With DFT-r2SCAN, we obtain for a (001)-oriented surface of Ag₂CuTi (P4/nmm) a surface energy γ of 0.99 J/m^2. With DFT-r2SCAN, we obtain for a (010)-oriented surface of MnKS₂ (P1̄) a ΔE_ads of H₂O of -0.77 eV. With DFT-r2SCAN, we obtain for the (001) surface of PdGa5Al3O14 (Cm) a surface energy γ of 1.50 J/m^2. Calculations on Zr3Co4Si4 (I4/mmm) with DFT (LDA) yield a mass density of 6.89 g/cm3, a formation energy ΔE_cp relative to the most competing phases of 22 meV atom⁻¹ and an electronic density of states at the Fermi level N(E_F) of 0.64 per eV per atom.